At the r²SCAN + transition-state theory level, hydrogen interstitial (H_i) in amorphous In-W oxide with In:W = 5:1 (N = 165 atoms, sample 2) (remark: a learned potential made the glass; not checked against measurements) shows a ratio of proton to deuteron diffusivity at 100 °C of 2.6, a ratio of proton to deuteron diffusivity at 200 °C of 2.0, a ratio of proton to deuteron diffusivity at 300 °C of 1.8 and a ratio of proton to deuteron diffusivity at 400 °C of 1.6. According to r²SCAN + transition-state theory, hydrogen interstitial (H_i) in a-In-Ga-Zn-O with In:Ga:Zn = 3:1:2 (N = 168 atoms, sample 3) (remark: a learned potential made the glass; not checked against measurements) has a ratio of proton to deuteron diffusivity at 100 °C of 3.0, a ratio of proton to deuteron diffusivity at 200 °C of 2.1, a ratio of proton to deuteron diffusivity at 300 °C of 1.8 and a ratio of proton to deuteron diffusivity at 400 °C of 1.7.